{"compound": "α-quartz SiO2(10-10) with 7.6 vicinal silanols per nm²", "system": "etch step (*O)2SiF2 + HF(g) + NH3(g) → (*O)SiF3 + *OH + NH3(g) (HF breaking the Si-O back bond, with NH3 as the proton's relay; once the site has reacted with 1 HF), 1.31 nm² cell", "method": "r²SCAN+rVV10", "zero-point correction to the transition-state energy (relative to the separated reactants) [eV]": 0.17, "zero-point correction to the reaction energy (from the separated reactants to the separated products) [eV]": 0.10}
{"compound": "gaseous PH2(OiPr)", "system": "name: isopropoxyphosphine", "method": "binary-encounter-Bethe (BEB) theory on G0W0 levels//ωB97X-D3(BJ)", "remark": "this method missed its lab check", "peak total electron-impact ionization cross section [Å²]": 14.6}
{"compound": "AlTi", "space_group": "P4/mmm, No. 123", "system": "L10 structure, under a constant hydrostatic tension of 2 GPa, in tension along [001], other stresses relaxed, stress and strain counted from the hydrostatic state", "method": "r2SCAN meta-GGA", "remark": "past the first instability in r2SCAN", "volume change (at 20% tensile strain) [%]": 10.1, "volume change (at 22.5% tensile strain) [%]": 11.8, "volume change (at 25% tensile strain) [%]": 13.7, "volume change (at 27.5% tensile strain) [%]": 15.6, "volume change (at 30% tensile strain) [%]": 17.5, "volume change (at 32.5% tensile strain) [%]": 19.5}
{"compound": "the reaction Pt(cyclo[CH2CH2CHCHCH2CHCHCH])(CH3)2* → Pt(CH3)2* + cyclo[CH2CH2CHCHCH2CHCHCH]* on Pt(111)", "method": "RPBE//rev-vdW-DF2", "remark": "an adsorbate's ring lies on the surface, and has nearly left its metal", "activation barrier from the adsorbed reactant [eV]": 0.52}
{"compound": "diffusion of the pair of substitutional Zn and a vacancy on Si sites along the (011) twin boundary in C54 TiSi2", "system": "with a the shortest axis and c the longest", "method": "GGA-PBEsol", "remark": "not checked against measurements", "segregation energy from the same defect in bulk TiSi2 (negative if bound) [eV]": -0.54}
{"compound": "rupture of the Si–N linkage upon OH⁻ attack on SiF3–N(SiH3)2 (a molecular model of silicon nitride) in aqueous media", "system": "6 further explicit waters, etchant at 1 mol/L, associative path", "method": "r²SCAN-D4/SMD//B3LYP-D4", "remark": "this method missed its lab check", "Gibbs energy of the reactant complex relative to the separated reactants (25 °C) [kJ/mol]": 27.3, "Gibbs energy of the first intermediate relative to the separated reactants (adduct, 25 °C) [kJ/mol]": -74.5, "Gibbs energy of the second intermediate relative to the separated reactants (adduct, 25 °C) [kJ/mol]": -34.2, "Gibbs energy of the third transition state relative to the separated reactants (3 H transfers, 25 °C) [kJ/mol]": -11.0, "Gibbs energy of the third intermediate relative to the separated reactants (adduct, 25 °C) [kJ/mol]": -57.1, "Gibbs energy of the product complex relative to the separated reactants (25 °C) [kJ/mol]": -91.9}
{"compound": "H3Si-N(CH3)2 adsorbed on the bare (100) surface of ZrN", "system": "coverage 0.73 per nm², intact", "method": "r²SCAN+rVV10", "shortest bond from adsorbate N to surface Zr [Å]": 2.58, "shortest bond from adsorbate H to surface Zr [Å]": 2.16, "shortest bond from adsorbate Si to surface N [Å]": 1.75, "largest change in Si-H bond length on adsorption [Å]": 0.128, "largest change in Si-N bond length on adsorption [Å]": 0.104, "largest change in C-N bond length on adsorption [Å]": 0.019}
{"compound": "monoclinic ZrO2", "space_group": "P21/c, No. 14", "system": "Mg atom occupying a Zr lattice site complexed with a Mg atom occupying a Zr lattice site, in its lowest form at each charge", "method": "HSE06 hybrid DFT", "remark": "not checked against measurements", "relaxation volume (charge -2, Fermi level at the valence band top) [Å³]": -1.8, "relaxation volume (charge -2, Fermi level at the conduction band bottom) [Å³]": -0.7, "slope of the formation energy with tensile biaxial strain in the (001) plane (charge -2, Fermi level at the valence band top) [meV/%]": -47, "slope of the formation energy with tensile strain under uniaxial stress along [100] (charge -2, Fermi level at the valence band top) [meV/%]": -82}
{"compound": "dissociation of adsorbed CH2CH(CH2)NC(CH3)NC(CH2)CH2 into adsorbed CH3CNCH(CH2)CH2 and CH2C(CH2)N on the Al-terminated NiAl(100) surface", "method": "harmonic transition-state theory on optB88-vdW//rev-vdW-DF2", "remark": "the same calculation in rev-vdW-DF2 missed its lab check on barriers", "log10 of the forward rate constant in s⁻¹ (200 °C)": 3.6, "log10 of the forward rate constant in s⁻¹ (300 °C)": 5.2, "log10 of the forward rate constant in s⁻¹ (400 °C)": 6.3, "log10 of the backward rate constant in s⁻¹ (300 °C, per site at unit coverages)": -3.4}
{"compound": "non-crystalline In–Ga–Zn oxide with [In]:[Ga]:[Zn] = 3:1:1", "system": "O atom (bonded to 1 In, 1 Ga and 1 Zn; 3.89 Å from the defect) at interstitial H (charge -1; as H on metal; nearest metals Ga at 1.8 Å, In at 1.9 Å, Zn at 3.0 Å, In at 3.4 Å and In at 3.4 Å)", "method": "r2SCAN meta-GGA", "remark": "such values missed their lab check; a learned potential made the glass; usually not the lowest form at this charge", "quadrupole coupling C_Q of ¹⁷O [MHz]": 5.26, "field-gradient asymmetry η": 0.31}
{"compound": "amorphous In-Zn mixed oxide with a molar In-to-Zn ratio of 1:2", "system": "Zn atom (bonded to 4 O; to 5 O without the defect; 3.26 Å from the defect) at interstitial H (charge +1; as a hydroxyl; nearest metals Zn at 2.3 Å, Zn at 2.5 Å, Zn at 2.5 Å, In at 2.6 Å and Zn at 2.7 Å)", "method": "HSE06 on r²SCAN geometries", "remark": "such values missed their lab check; a learned potential made the glass", "quadrupole coupling C_Q of ⁶⁷Zn [MHz]": 22.5}
{"compound": "chd adsorbed on Ir(111) precovered with 2.5 Me-amd per nm²", "system": "1.61 nm² cell, Me-amd: N,N'-dimethylacetamidinate, chd: 1,3-cyclohexadiene", "method": "optB88-vdW//rev-vdW-DF2", "remark": "the same calculation in rev-vdW-DF2 missed its lab check on clean surfaces; the clean surface's cell may differ in width", "change in adsorption energy from the clean surface (positive if weaker) [eV]": 0.81}
{"compound": "MgO", "space_group": "Fm-3m", "system": "Na on Mg's site next to interstitial H, charge 0, Cs symmetry, local vibrational mode: the highest of 3, mainly a stretch of O-H", "method": "r2SCAN meta-GGA", "remark": "the neighbours' giving way would lower it by roughly 1%", "anharmonic fundamental wavenumber (along this mode alone) [cm-1]": 3403, "anharmonic first-overtone wavenumber [cm-1]": 6576, "anharmonic fundamental wavenumber (with D in place of H) [cm-1]": 2524, "anharmonic H/D wavenumber ratio": 1.348, "anharmonic change of the wavenumber (from the harmonic one) [%]": -5.9}
{"compound": "hydroxylated m-HfO2(001) slab with 7.6 bridge-bonded OH per nm² of surface", "system": "C atom (in C4HF6; bonded to 2 F and C) of reacted hexafluorobutadiene (turned into C4HF6 (with H from the slab, on Hf and O)), coverage 0.95 per nm²", "method": "r²SCAN on r²SCAN+rVV10 geometries", "remark": "other products may be lower", "Bader charge of C (ground state) [e]": 1.16}
{"compound": "GaN", "system": "vacancy on the Ga sublattice complexed with a S atom occupying a N lattice site, net spin 1 μB at charge -1 and 0 μB at charge -2", "method": "HISS", "remark": "from an extrapolated curve; such barriers missed their lab check, and real ones can be far lower", "classical capture barrier from the configuration-coordinate curves (hole capture at charge -2) [eV]": 1.22}
{"compound": "clean GaN(000-1)-2×2 with Ga adatoms", "system": "neutral Sb atom on N's site, 1.05 nm² cell", "method": "RPBE//r²SCAN+rVV10", "remark": "r2SCAN+rVV10 missed its lab check", "segregation energy from the fifth atomic layer to the top atomic layer (a site that bears an adatom) (negative if favourable) [eV]": -4.84, "segregation energy from the fifth atomic layer to the top atomic layer (a threefold site) (negative if favourable) [eV]": -4.44, "segregation energy from the fifth atomic layer to the third atomic layer (negative if favourable) [eV]": -2.49}